Computed values

[PW6B95-D3(BJ)//ωB97X-D3(BJ)] homogeneous gas-phase protolytic reaction between Pt(NH₂)Cl(CO)₂ and NH₃ producing Pt(NH₂)₂(CO)₂ and HCl (remark: the same calculation in ωB97M-V missed its lab check on transition metals' reaction enthalpies): reaction enthalpy ΔHr (298 K) = 93.9 kJ/mol
[ωB97M-V/C-PCM//B3LYP-D4] cleavage of the Hf–O bond by HF in water for the Hf(OH)₃-OHf(OH)₃ cluster model of HfO₂, 4 additional explicit H₂O, etchant at 1 mol L⁻¹, path starting with binding of the new group at the metal center (remark: this method missed its lab check; the metal has fewer neighbors than in many solids, so may react far more easily than its film; the metal may hold too few waters; ωB97M-V's barriers on metals are below measured ones; forms with a further bridge, which can be much lower, were left out): Gibbs free energy barrier at 25 °C (largest rise from the reactants or any preceding minimum) = 67.7 kJ/mol, common logarithm of the transition-state theory (TST) rate per bond per second in 1 molar etchant at 25 °C = 0.9